## Os2LaB2 [No. 70], r2SCAN-optimized geometry with lattice parameters a < b < c
HSE06 + Boltzmann transport with a constant mean free path results
remark: not checked against measurements
Δρ⊥/ρ0 (orbital, averaged over three axes, Bλ = 100 T·nm): 1.4 %
Δρ⊥/ρ0 (orbital, averaged over three axes, Bλ = 1000 T·nm): 41 %
longitudinal orbital magnetoresistance Δρ/ρ at Bℓ = 100 T nm, averaged over three axes: 0.35 %
longitudinal orbital magnetoresistance Δρ/ρ at Bℓ = 1000 T nm, averaged over three axes: 6.9 %